DFT results

[optB88-vdW] AgPt₇Ge₂ [#8] (remark: doubtful): DOS near E_F (about ±0.2 eV) = 0.554 states/eV per atom
[mBEEF] L12 Pt₃Pb [#221]: DOS near E_F (about ±0.2 eV) = 0.291 states/eV per atom, average electron speed at the Fermi level = 3.178 10⁵ m/s
[GGA-PBEsol] Y₃Sb₂Te [#164]: DOS near E_F (about ±0.2 eV) = 0.300 states/eV per atom, arithmetic mean of the Voigt and Reuss shear moduli = 38.18 GPa, Hill-averaged Young's modulus = 95.89 GPa, elastic stiffness coefficient c11 = 114.4 GPa, elastic stiffness coefficient c12 = 33.48 GPa, elastic stiffness coefficient c13 = 49.52 GPa
[BEEF-vdW] ZrVIr [#74]: DOS near E_F (about ±0.2 eV) = 0.790 states/eV per atom
[r²SCAN] Ni₃Al₂Sn [#164]: DOS near E_F (about ±0.2 eV) = 0.307 states/eV per atom
[BLYP] PtPd [#194]: DOS near E_F (about ±0.2 eV) = 2.150 states/eV per atom, average electron speed at the Fermi level = 2.606 10⁵ m/s
[MVS] ThSi2-type YSi2 [I41/amd], +3% uniaxial strain along [100], other dimensions held: DOS near E_F (about ±0.2 eV) = 0.408 states/eV per atom
[SCAN] Mg₃Sc₃Zn₂Al [#189], at the lattice parameters of Mg₃Y₃Zn₂Al: DOS near E_F (about ±0.2 eV) = 0.616 states/eV per atom
[v2-sregTM] mercuric oxide [#160], at the lattice parameters of CdO: DOS near E_F (about ±0.2 eV) = 0.096 states/eV per atom
[DFT-LDA] FePtNi [#107], biaxially strained by +2.4% in the (110) plane: DOS near E_F (about ±0.2 eV) = 0.925 states/eV per atom, average electron speed at the Fermi level = 3.610 10⁵ m/s, electron spin polarization in an energy window around E_F = -31.74 %, maximum site-projected spin moment = 2.608 μ_B, energy relative to the unstrained structure = 11.57 meV atom⁻¹, half-trace of the in-plane stress tensor (compression negative) = 6.047 GPa
[optB88-vdW] GaSb₃Se₄Te₂ [#160], biaxially strained by +0.8% in the (0001) plane: DOS near E_F (about ±0.2 eV) = 0.090 states/eV per atom, energy relative to the unstrained structure = 0.635 meV atom⁻¹, half-trace of the in-plane stress tensor (compression negative) = 0.559 GPa
[HISS] TiNbRu₃Ag [#38]: DOS near E_F (about ±0.2 eV) = 0.436 states/eV per atom
[GGA-PBEsol] IrGe [P4/nmm], on the lattice of NiGe: DOS near E_F (about ±0.2 eV) = 0.736 states/eV per atom, average electron speed at the Fermi level = 4.372 10⁵ m/s, Drude plasma energy ħω_p averaged over directions = 6.076 eV, in-plane Drude plasma frequency = 6.458 eV, unscreened plasma frequency along c = 5.230 eV, direction-averaged ρλ = 7.197 10⁻¹⁶ Ω m²
[DFT-LDA] ZrAl₂Si₂ [#164]: DOS near E_F (about ±0.2 eV) = 0.250 states/eV per atom
[WC+SOC] CaAu3B [P-6m2]: DOS near E_F (about ±0.2 eV) = 0.369 states/eV per atom
[r²SCAN] CaGaIn₅ [#123]: DOS near E_F (about ±0.2 eV) = 0.371 states/eV per atom
[vdW-DF] ZrTi₂S₃Se₃ [#156]: DOS near E_F (about ±0.2 eV) = 0.225 states/eV per atom
[GGA-PBEsol] ordered TiTa₀.₅Nb₁.₅ [#156], at the lattice parameters of Ti₂TaW₃: DOS near E_F (about ±0.2 eV) = 1.363 states/eV per atom, Drude plasma energy ħω_p averaged over directions = 5.240 eV, in-plane Drude plasma frequency = 4.741 eV, unscreened plasma frequency along c = 6.116 eV, direction-averaged ρλ = 6.917 10⁻¹⁶ Ω m², in-plane ρλ product = 7.892 10⁻¹⁶ Ω m²
[LDA+SOC] Nb2C [Pnnm]: DOS near E_F (about ±0.2 eV) = 0.468 states/eV per atom
[AM05] ordered HgS₀.₈Se₀.₂ [#139], at the lattice parameters of Pb₅S₄Se: DOS near E_F (about ±0.2 eV) = 0.692 states/eV per atom
[OFR2] SrCa3Ge4 [Cm], -2% uniaxial strain along [100]: DOS near E_F (about ±0.2 eV) = 0.389 states/eV per atom
[rev-vdW-DF2] ordered Hf₀.₅Zr₁.₅Cu [#99]: DOS near E_F (about ±0.2 eV) = 0.605 states/eV per atom
[optB88-vdW] SrLaAu₂P₂ [#164], -3.6% strain applied along the [112̄0] axis: DOS near E_F (about ±0.2 eV) = 0.367 states/eV per atom
[DFT-LDA] La2C [P4/mmm]: DOS near E_F (about ±0.2 eV) = 0.786 states/eV per atom, average electron speed at the Fermi level = 3.970 10⁵ m/s
[HSE] ordered ZnGa₀.₅Al₀.₅ [#12], P = 8 GPa: DOS near E_F (about ±0.2 eV) = 0.261 states/eV per atom, average electron speed at the Fermi level = 15.16 10⁵ m/s
[HSE] CuZn₃Te₄ [#215], biaxially strained by +1% in the (110) plane (remark: doubtful: the k-mesh, or the interpolation on it, may be too coarse): DOS near E_F (about ±0.2 eV) = 0.400 states/eV per atom
[HSE] Ca₂CuB [#160]: DOS near E_F (about ±0.2 eV) = 0.542 states/eV per atom
[GGA-PBEsol] Hf₂GaSi₃ [#166], at the lattice parameters of Hf₂GaAl₃: DOS near E_F (about ±0.2 eV) = 0.560 states/eV per atom, Drude plasma energy ħω_p averaged over directions = 5.049 eV, in-plane Drude plasma frequency = 5.282 eV, unscreened plasma frequency along c = 4.547 eV, direction-averaged ρλ = 11.26 10⁻¹⁶ Ω m², in-plane ρλ product = 10.40 10⁻¹⁶ Ω m²
[optB86b-vdW] CdPt₅As [#123], at the lattice parameters of CdPt₅P: DOS near E_F (about ±0.2 eV) = 0.455 states/eV per atom
[r²SCAN] Cs2LiCdF6 [I4/mmm] (remark: doubtful: the average over energy may be far from the value at the Fermi level itself, and can even change the other way): DOS near E_F (about ±0.2 eV) = 0.803 states/eV per atom
[r²SCAN] ScZrAuZn [#99]: DOS near E_F (about ±0.2 eV) = 0.909 states/eV per atom, average electron speed at the Fermi level = 2.585 10⁵ m/s, Drude plasma energy ħω_p averaged over directions = 3.413 eV, in-plane Drude plasma frequency = 3.611 eV, unscreened plasma frequency along c = 2.979 eV, direction-averaged ρλ = 13.26 10⁻¹⁶ Ω m²
[r²SCAN] SrRu₂Ga₃ [#191]: DOS near E_F (about ±0.2 eV) = 0.644 states/eV per atom, Drude plasma energy ħω_p averaged over directions = 3.964 eV, in-plane Drude plasma frequency = 2.740 eV, unscreened plasma frequency along c = 5.667 eV, direction-averaged ρλ = 16.71 10⁻¹⁶ Ω m², (ρλ)_c = 9.513 10⁻¹⁶ Ω m²